Calculated properties

Formula & Space group & Method & Unscreened Drude plasma energy [eV] & Minimum Drude plasma frequency over polarization directions [eV] & Lowest bulk plasmon energy [eV] & Localised surface plasmon Q factor (−ε1/ε2) for 633 nm light & Solar absorptance of an opaque sample [%] & Luminous transmittance T_lum for a 10 nm thin film [%] \\
\hline
Au2PdPt & R3m & r²SCAN & 6.28 & 5.52 & 22.68 & 0.49 & 31 & 23 \\